Calculated properties

IrPtSn₄ (P4/mmm) ((001) biaxial strain, ε = -0.8%) was studied in DFT-r2SCAN, where its lowest optical phonon at the zone centre (negative if imaginary) equals 87.30 cm⁻¹.

Within DFT-r2SCAN, Co₅MnNi₂ (I4/mmm) (using the MnCo₅Pt₂ cell parameters) is found to have a lowest optical phonon at the zone centre (negative if imaginary) of 95.17 cm⁻¹.

InLuN₂ (I4₁/amd) was studied in DFT-r2SCAN, where its lowest optical phonon at the zone centre (negative if imaginary) equals 117.7 cm⁻¹, its mean lattice thermal conductivity at 300 K equals 12.71 W/(m K), its lattice thermal conductivity across the c axis at 300 K equals 12.18 W/(m K), its lattice thermal conductivity along the c axis at 300 K equals 13.77 W/(m K) and its mean lattice thermal conductivity at 300 K with a single isotope of each element equals 12.72 W/(m K).

delta-AuSn (P6₃/mmc) (+1% axial strain along [0001] at fixed cross-section) was studied in GAM, where its lowest optical phonon at the zone centre (negative if imaginary) equals 47.82 cm⁻¹.

Within SevenNet-l3i5 (machine-learned potential), Ba2CdWO6 (I4/m) is found to have a lowest optical phonon at the zone centre (negative if imaginary) of 11.84 cm⁻¹.

Mg₂O₇Ta₂ (Fd3̄m) was studied in r2SCAN+D3(BJ)-ATM, where its lowest optical phonon at the zone centre (negative if imaginary) equals -124.7 cm⁻¹, its mean electronic relative permittivity equals 4.557, its long-wavelength refractive index (mean over directions) equals 2.135 and its birefringence (extraordinary less ordinary index) equals 0.000.

AlFeNiTi (F4̄3m) (+4.5% (001) biaxial strain, out-of-plane dimension fixed) was studied in DFT-r2SCAN (remark: doubtful), where its lowest optical phonon at the zone centre (negative if imaginary) equals 175.6 cm⁻¹.

Ga₂Mg₃O₆ (R3m) ((0001) biaxial strain, ε = -0.8%) was studied in DFT-r2SCAN, where its lowest optical phonon at the zone centre (negative if imaginary) equals 64.79 cm⁻¹, its mean electronic relative permittivity equals 3.304, its long-wavelength refractive index (mean over directions) equals 1.818 and its birefringence (extraordinary less ordinary index) equals -0.051.

LiZrSe2 (P-3m1) was studied in DFT-PBEsol, where its lowest optical phonon at the zone centre (negative if imaginary) equals 145.4 cm⁻¹.

CdLa₂Si (Fm3̄m) was studied in optB88-vdW, where its lowest optical phonon at the zone centre (negative if imaginary) equals 108.8 cm⁻¹.

GaAl6Sb7 (R3m) was studied in DFT-r2SCAN, where its lowest optical phonon at the zone centre (negative if imaginary) equals 29.76 cm⁻¹, its mean lattice thermal conductivity at 300 K equals 40.49 W/(m K), its lattice thermal conductivity across the c axis at 300 K equals 44.30 W/(m K), its lattice thermal conductivity along the c axis at 300 K equals 32.89 W/(m K) and its mean lattice thermal conductivity at 300 K with a single isotope of each element equals 41.75 W/(m K).

Ga5Sn (Cmmm) was studied in DFT-r2SCAN, where its lowest optical phonon at the zone centre (negative if imaginary) equals -50.33 cm⁻¹.

Within MACE-MPA-0 (machine-learned potential), AsBaRu (P4/nmm) is found to have a lowest optical phonon at the zone centre (negative if imaginary) of 55.62 cm⁻¹.

Pt₂SrYZn₂ (P3̄m1) was studied in DFT-PBEsol, where its lowest optical phonon at the zone centre (negative if imaginary) equals 67.01 cm⁻¹.

Within HSEsol, BiCuO₈W₂ (P1) is found to have a lowest optical phonon at the zone centre (negative if imaginary) of 54.73 cm⁻¹.

Within PET-OMat-S (machine-learned potential), HfInScZn (P4mm) is found to have a lowest optical phonon at the zone centre (negative if imaginary) of 93.77 cm⁻¹.